DFT results

crystal  system  functional  remark  hole capture cross-section σ$_{p}$ at room temperature via direct multiphonon emission, defect charge q = +1 before capture [cm²]
monoclinic hafnium oxide  vacancy on the O sublattice next to Sn incorporated on the Hf sublattice (V$_\text{O}$–Sn$_\text{Hf}$), at the O site with 3 Hf neighbors (average distance 2.08 Å), spin moment 0 μB in the +2 charge state and 1 μB in the +1 charge state, with the +2 charge state in a metastable structure  r2SCAN + one-dimensional multiphonon theory with HSE06 coupling  one charge is never the lowest (negative U); the host also self-traps holes; such values missed their lab check badly, and real capture can be far faster  3.3e-21